Computed values

Within DFT-PBE, Ge (space group Ia-3) is found to have an average DOS within approximately ±0.2 eV of the Fermi level of 0.197 states/eV per atom, a Hill shear modulus of 36.05 GPa, an E_VRH of 88.76 GPa, a Poisson's ratio (Hill) of 0.231, a Vickers hardness HV from an empirical formula of 5.444 GPa and a polycrystalline longitudinal sound velocity of 4.367 km s⁻¹. Experimentally, Ge (Fd-3m) has a shear modulus of 56.4 GPa (treated as isotropic solid), a Young's modulus of 133 GPa (single crystal, 298 K, whisker, along its axis), a Poisson's ratio of 0.28, a microindentation hardness of 7.644 GPa and a longitudinal speed of sound of 5.41 km/s. VNbO₄ (space group No. 65) (+3.6% biaxial strain parallel to (001)) was studied in DFT-PBEsol, where its average DOS within approximately ±0.2 eV of the Fermi level equals 0.522 states/eV per atom, its near-EF spin polarization equals 76.70 %, its largest single-site spin moment (m_max) equals 1.406 Bohr magnetons, its E(ε) − E(0) equals 30.78 meV/atom and its ⟨σ∥⟩ (tension positive) equals 12.67 GPa. Within DFT-PBEsol, antiperovskite Co₃ZnC is found to have an average DOS within approximately ±0.2 eV of the Fermi level of 0.771 states/eV per atom, a near-EF spin polarization of -54.30 %, a largest single-site spin moment (m_max) of 0.368 Bohr magnetons, a ħω_p (directional average) of 3.026 eV and a ρ0λ averaged over transport directions of 13.50 10⁻¹⁶ Ω m². Within WC, PtNiGeSi (space group No. 31) is found to have an average DOS within approximately ±0.2 eV of the Fermi level of 0.261 states/eV per atom. Within DFT (r2SCAN), Hf₂MoTi₂N₅ (space group No. 44) (at the lattice parameters of Hf₂ZrTi₂N₅) is found to have an average DOS within approximately ±0.2 eV of the Fermi level of 0.526 states/eV per atom. FeAlNSb (space group No. 156) was studied in DFT (LDA), where its average DOS within approximately ±0.2 eV of the Fermi level equals 0.559 states/eV per atom and its avg. Fermi velocity vF equals 5.042 10⁵ m/s. CoNiGe2 (space group Pmn21) (+6.75% shear strain between [001] and [010]) was studied in DFT-PBEsol, where its average DOS within approximately ±0.2 eV of the Fermi level equals 0.400 states/eV per atom, its E(ε) − E(0) equals 23.32 meV/atom and its shear stress τ equals 8.459 GPa. Within WC, CoPt2Si6 (space group Immm) (at 2.5 GPa) is found to have an average DOS within approximately ±0.2 eV of the Fermi level of 0.169 states/eV per atom. Within RPBE, TiVMnFe (space group No. 99) (remark: doubtful) is found to have an average DOS within approximately ±0.2 eV of the Fermi level of 0.289 states/eV per atom. Within WC, MnCoPt3Pd3 (space group P-4m2) (-3.6% uniaxial strain along [001]) is found to have an average DOS within approximately ±0.2 eV of the Fermi level of 1.237 states/eV per atom, a near-EF spin polarization of -29.44 % and a largest single-site spin moment (m_max) of 3.864 Bohr magnetons. SnSi₂CGe₂ (space group No. 156) was studied in rev-vdW-DF2, where its average DOS within approximately ±0.2 eV of the Fermi level equals 0.270 states/eV per atom. Sc₂CuO₄ (space group No. 160) was studied in DFT (LDA), where its average DOS within approximately ±0.2 eV of the Fermi level equals 0.758 states/eV per atom and its largest single-site spin moment (m_max) equals 0.000 Bohr magnetons. Nb₃MoN₄ (space group No. 25) (uniaxially strained by +1.5% along [010]) was studied in LAK, where its average DOS within approximately ±0.2 eV of the Fermi level equals 0.262 states/eV per atom. delta-WN (space group No. 187) (uniaxially strained by -0.75% along [112̄0]) was studied in DFT-PBE, where its average DOS within approximately ±0.2 eV of the Fermi level equals 0.521 states/eV per atom, its avg. Fermi velocity vF equals 6.999 10⁵ m/s, its E(ε) − E(0) equals 0.895 meV/atom and its stress along the uniaxial loading direction (positive for tension) equals -3.884 GPa. Within DFT-PBEsol, IrPdSi₂ (space group No. 31) (+1.5% biaxial strain parallel to (001)) is found to have an average DOS within approximately ±0.2 eV of the Fermi level of 0.179 states/eV per atom, an E(ε) − E(0) of 6.428 meV/atom and a ⟨σ∥⟩ (tension positive) of 4.846 GPa. Within AM05, Sr₂TiNbO₆ (space group No. 123) (+1.5% shear, axes [110] and [001]) is found to have an average DOS within approximately ±0.2 eV of the Fermi level of 0.207 states/eV per atom, an E(ε) − E(0) of 0.791 meV/atom and a shear stress τ of 1.357 GPa.